monoclinic CoFCl in P21/m by PBEsol+SOC → magnetic moment 1.00 μB/atom
monoclinic K2H2MnOF5 in P21/m, phosphorus dopant on an oxygen site, 1 out of 4 by r2SCAN+rVV10 (remark: not the ground state; doubtful: it includes the strain energy of another functional's geometry) → substitution energy 4.98 eV
tetragonal La9Ru4In5 in I4/mmm, magnesium dopant on an indium site (8-fold site), 1 out of 10 by DFT-HSE06 → substitution energy 1.22 eV
tetragonal MnCoSe2 in P-4m2, free-standing 2D crystal, number of layers: 1 by rVV10 (remark: doubtful) → density of states within about 0.2 eV of the Fermi level 0.888 states/eV per atom, spin polarisation near the Fermi level -15.55 %, largest spin moment on one atom 2.471 μB